Compound	Symmetry	Method	Result
Fe(SeO3)F	P21/c	r2SCAN+U	largest local spin moment inside an integration sphere 4.00 Bohr magnetons; E(best non-AM order) − E(best AM order) -14 meV per magnetic atom
Zn2(PO4)(OH)	Pnnm, orthorhombic	r²SCAN	electron effective mass along [001] 0.42 m₀; electron effective mass along b 0.42 m₀; electron effective mass me* along the a direction 0.47 m₀
CuZn2Ga	Pmmn, orthorhombic	r²SCAN	number of 4p electrons per gallium atom in filled states 3.1; occupied Ga 4p band center relative to the Fermi level -4.15 eV
BaZnTe2O7	Ama2, orthorhombic	r²SCAN	barium electric field gradient (Vzz) -9.61 ×10²¹ V/m²; η of the EFG at Ba 0.74; size of the Ba NMR quadrupolar coupling CQ 54.8 MHz; highest pure quadrupole resonance frequency of barium 29.8 MHz; zinc electric field gradient (Vzz) 5.57 ×10²¹ V/m²; η of the EFG at Zn 0.24